Calculated properties

MnWB4 (Immm) by HISS (remark: doubtful: the cell and its end members may not have kept one structure) → energy of mixing ΔE_mix (reference states: MnB2 and WB2, both in space group P6/mmm) -106.4 meV per atom
Mn3WB8 (Fmmm) by r2SCAN (remark: doubtful: the cell and its end members may not have kept one structure) → energy of mixing ΔE_mix (reference states: MnB2 and WB2, both in space group P6/mmm) -33.82 meV per atom